a-InGaZnO4 at a low density of 5.53 g/cm³, Ga atom (neighbours O at 1.79, 1.85, 1.85 and 1.91 Å; nearest metal Ga at 3.13 Å; 4.39 Å from the defect) at an O vacancy (charge +1; the missing O was bonded to 1 In and 2 Ga; nearest metals Ga at 1.7 Å, In at 1.8 Å, Ga at 2.5 Å, Zn at 3.4 Å and In at 3.4 Å)
functional: r²SCAN
remark: a learned potential made the glass; this form is never the stable one in HSE06
atomic s spin population ρs in the PAW sphere: 0.003 electrons
atomic p spin population (PAW sphere): 0.003 electrons
on-site d spin population (PAW sphere): 0.002 electrons